{"formula": "GaHf6N3", "sg": "P21/m", "case": "(100) surface", "xc": "DFT-LDA", "work function φ [eV]": 4.10}